DFT results

With r2SCAN, we obtain for In₂Mg₃Ca (C2/m, no. 12) a DOS at the Fermi level of 0.34 per eV per atom.
With r2SCAN, we obtain for K3Zn2O4 (C2/c) a main component Vzz of the EFG tensor at Zn of -2.59 ×10²¹ V/m², a ηQ(Zn) of 0.61, a Zn quadrupolar coupling constant CQ (absolute value) of 7.64 MHz and a highest nuclear quadrupole resonance frequency of zinc of 2.16 MHz.
With r2SCAN, we obtain for Al₁₂Rh₄Eu₃ (P6₃/mmc, no. 194) a magnetization M of 1.14 μB/atom.
Calculations on MnSeO₄·5H₂O (P1̄, no. 2) with r2SCAN+U+rVV10 yield a nearest-neighbour H–O distance of 0.97 Å, a nearest-neighbour Se–O distance of 1.64 Å and a nearest-neighbour Mn–O distance of 2.11 Å.
Calculations on IrScTe (F4̄3m, no. 216) with HSE06 yield a calculated lowest direct bandgap of 0.12 eV and a calculated E_gap with SO coupling of 0.00 eV.
Calculations on LuIO₃F₂ (C2, no. 5) with r2SCAN yield an avg. Bader vol. (Lu) of 11.5 Å^3, an avg. Bader vol. (I) of 14.4 Å^3, an avg. Bader vol. (O) of 13.4 Å^3 and an avg. Bader vol. (F) of 12.8 Å^3.
With r2SCAN, we obtain for Pd3Cu4Au2 (C2/m) an elastic stiffness constant C46 of -7.3 GPa.
With r2SCAN+rVV10, we obtain for Yb(IO₃)₃·2H₂O (P1̄, no. 2) a magnitude of ms(Yb) with SOC of 0.87 μ_B and a net spin moment with SOC of 0.92 μB per formula unit.
With r2SCAN+rVV10, we obtain for Bi₃PbIn₄ (I4/mcm, no. 140) a ΔEf of 0.02 eV atom⁻¹.
With r2SCAN, we obtain for GaZn₂MgBa (Imm2, no. 44) an avg. Bader vol. (Ba) of 27.8 Å^3, an avg. Bader vol. (Mg) of 9.0 Å^3, an avg. Bader vol. (Zn) of 25.6 Å^3 and an avg. Bader vol. (Ga) of 30.6 Å^3.
Calculations on TaAgAl2 (P4/mmm) with r2SCAN yield a main component Vzz of the EFG tensor at Ta of 18.8 ×10²¹ V/m², a ηQ(Ta) of 0.00, a Ta quadrupolar coupling constant CQ (absolute value) of 1444 MHz, a highest nuclear quadrupole resonance frequency of tantalum of 309 MHz, a main component Vzz of the EFG tensor at Ag of 2.13 ×10²¹ V/m² and a ηQ(Ag) of 0.00.
With r2SCAN, we obtain for TiWCr (I4mm) a magnitude of ms(Cr) with SOC of 0.29 μ_B and a net spin moment with SOC of 0.18 μB per formula unit.
Calculations on V3Ni4Si4 (Immm) with r2SCAN yield a maximum spin moment within an atomic sphere of 1.97 μ_B.
Calculations on InAuTi₆ (Pm3̄, no. 200) with r2SCAN yield a DOS at the Fermi level of 0.93 per eV per atom.
Calculations on RuTi₂Hf (P4/mmm, no. 123) with r2SCAN yield a ρ × λ (worst axis) of 14.2 ×10⁻¹⁶ Ω m².
Calculations on VNiTe (P3̄m1, no. 164) with r2SCAN+rVV10 yield a ΔEf of -0.27 eV atom⁻¹.
With r2SCAN, we obtain for Nd₂LiHO₃ (Immm, no. 71) a splitting of the top two valence bands of 1.33 eV.
Calculations on Cu₂Na₂Te₃ (C2/m, no. 12) with r2SCAN+rVV10 yield a nearest-neighbour Cu–Te distance of 2.58 Å and a nearest-neighbour Na–Te distance of 3.06 Å.
Calculations on Pt₈Ca₂P (Amm2, no. 38) with r2SCAN yield a Re εr at 633 nm wavelength of -7.7 and an optical dielectric constant (imaginary part, 633 nm) of 24.
Calculations on U₂NaRb₂O₇ (Cmcm, no. 63) with r2SCAN+U yield a mean Bader effective charge QB of Rb of 0.85 e, a mean Bader effective charge QB of Na of 0.91 e, a mean Bader effective charge QB of U of 2.91 e and a mean Bader effective charge QB of O of -1.21 e.
With r2SCAN, we obtain for LuNiGa2 (Cmcm) an elastic stiffness constant C11 of 201 GPa, an elastic stiffness constant C12 of 72.4 GPa, an elastic stiffness constant C13 of 107 GPa, an elastic stiffness constant C22 of 180 GPa, an elastic stiffness constant C23 of 51.5 GPa and an elastic stiffness constant C33 of 177 GPa.
Calculations on Pt₉Y₂Sr (R3̄m, no. 166) with r2SCAN yield an unscreened Drude ħω_p of 3.61 eV, a smallest principal Drude plasma energy ħω_p of 2.81 eV, a plasmonic FOM (−Re ε/Im ε) at 633 nm of 0.28, a solar energy absorption of an opaque layer of 37 %, a luminous transmittance of a 10 nm thick film of 21 % and an energy width ΔE of the hyperbolic window of 0.00 eV.
Calculations on MoTi (Pmmn, no. 59) with r2SCAN yield an interband part of Im ε(ω) at a photon energy of 0.5 eV of 83, an interband part of Im ε(ω) at a photon energy of 0.75 eV of 67, an interband part of Im ε(ω) at a photon energy of 1 eV of 49, an interband part of Im ε(ω) at a photon energy of 1.25 eV of 36, an interband part of Im ε(ω) at a photon energy of 1.5 eV of 37 and an interband part of Im ε(ω) at a photon energy of 2 eV of 27.
Calculations on Cd₅CsCl₁₁ (C2/m, no. 12) with r2SCAN+rVV10 yield a nearest-neighbour Cd–Cl distance of 2.46 Å and a nearest-neighbour Cs–Cl distance of 3.46 Å.